Computed values

We ran HSE on the (10-10) surface of ZnNiPdF6 [P-31c] (ending in ZnF2 (out of ZnNiF4) over NiF2 (out of ZnNiF4) and Pd2F4, from the bulk band edges) and found that its IP is 7.46 eV.